Computed values

Q: What does r²SCAN-D4//ωB97X-D3(BJ) give for gaseous AsO2 (name: arsenic dioxide) (remark: not checked against measurements)?
A: The vertical ionization potential is 11.34 eV, the adiabatic ionisation energy is 10.86 eV, the vertical electron affinity EA_v is 3.03 eV, the electron affinity (adiabatic) is 3.28 eV and the E(neutral) − E(anion) at the anion's equilibrium geometry is 3.38 eV.

Q: What does PBE0-D3(BJ)//ωB97X-D3(BJ) give for gaseous TaCl2Br2 (name: dibromodichlorotantalum) (remark: not checked against measurements)?
A: The vertical ionization potential is 7.38 eV, the adiabatic ionisation energy is 7.00 eV, the vertical electron affinity EA_v is 1.71 eV, the electron affinity (adiabatic) is 1.93 eV and the E(neutral) − E(anion) at the anion's equilibrium geometry is 2.32 eV.

Q: What does CCSD(T)//ωB97X-D3(BJ) give for gaseous AsH(SiH3) (name: hydrido(silyl)arsenic) (remark: not checked against measurements)?
A: The vertical ionization potential is 9.02 eV, the adiabatic ionization energy (rearranged cation) is 8.09 eV, the vertical electron affinity EA_v is 1.63 eV, the electron affinity (adiabatic) is 1.77 eV and the E(neutral) − E(anion) at the anion's equilibrium geometry is 1.89 eV.

Q: What does PBE0-D3(BJ)//ωB97X-D3(BJ) give for gaseous SiHMeCl (name: chlorohydrido(methyl)silicon) (remark: not checked against measurements)?
A: The vertical ionization potential is 8.35 eV, the adiabatic ionisation energy is 7.31 eV, the vertical electron affinity EA_v is 0.77 eV and the E(neutral) − E(anion) at the anion's equilibrium geometry is 2.16 eV.

Task: estimate the CCSD(T)//ωB97X-D3(BJ) result for gaseous iPr-fmd (name: the neutral radical of the N,N'-diisopropylformamidinato ligand) (remark: not checked against measurements).
Answer: vertical ionization potential 8.94 eV, adiabatic ionization energy (rearranged cation) 5.64 eV, vertical electron affinity EA_v 1.88 eV and E(neutral) − E(anion) at the anion's equilibrium geometry 2.14 eV

Q: What does ωB97M-V//ωB97X-D3(BJ) give for gaseous In(OH)2 (name: dihydroxoindium) (remark: not checked against measurements)?
A: The vertical ionization potential is 8.63 eV, the adiabatic ionisation energy is 7.69 eV, the vertical electron affinity EA_v is 1.91 eV, the electron affinity (adiabatic) is 2.40 eV and the E(neutral) − E(anion) at the anion's equilibrium geometry is 2.74 eV.

Task: estimate the PBE0-D3(BJ)//ωB97X-D3(BJ) result for gaseous In(iPr)2 (name: diisopropylindium) (remark: not checked against measurements).
Answer: vertical ionization potential 6.34 eV, adiabatic ionisation energy 5.53 eV, vertical electron affinity EA_v 0.81 eV, electron affinity (adiabatic) 1.27 eV and E(neutral) − E(anion) at the anion's equilibrium geometry 1.46 eV

Task: estimate the r²SCAN-D4//ωB97X-D3(BJ) result for gaseous GaH2(OMe) (name: dihydrido(methoxo)gallium) (remark: not checked against measurements).
Answer: vertical ionization potential 10.01 eV, adiabatic ionisation energy 9.20 eV, electron affinity (adiabatic) 0.38 eV and E(neutral) − E(anion) at the anion's equilibrium geometry 1.20 eV